Computed values

HfOS [P213] / GGA-PBEsol (remark: without LO-TO splitting) / highest phonon wavenumber at q = 0 (without LO–TO splitting): 606 1/cm
C1b MgAgAs / GGA-PBEsol (remark: without LO-TO splitting) / highest phonon wavenumber at q = 0 (without LO–TO splitting): 206 1/cm
Mo3Ag [Pm-3n] / GGA-PBEsol (remark: without LO-TO splitting) / highest phonon wavenumber at q = 0 (without LO–TO splitting): 232 1/cm
ThCr2Si2-type LaCo2Si2 [I4/mmm] / GGA-PBEsol (remark: without LO-TO splitting) / highest phonon wavenumber at q = 0 (without LO–TO splitting): 388 1/cm